The reaction O-H* + SiMe3(NC4H8) → O-SiMe3* + pyrrolidine (first ligand exchange) on α-cristobalite SiO₂(101) surface with a single-silanol density of 4.9 nm⁻² (cell cross-section 1.63 nm² parallel to the surface) was studied in ωB97M-V//r²SCAN+rVV10 (remark: not checked against measurements; includes a rearrangement after desorption; the by-product is still bonded), where its desorption energy of the gas-phase product equals -0.21 eV.